Simulation summary

Formula, Space group, System, Theory, Result
ordered Hf0.5Ti0.5N, P4/mmm, "(110) face, thickness t = 6.6 Å", DFT (r2SCAN), workfunction 2.32 eV
Al1 As2 Ga2 P1, P3m1, "(11-20) face, thickness t = 4.0 Å", DFT (PBEsol), CBM depth below vacuum 3.77 eV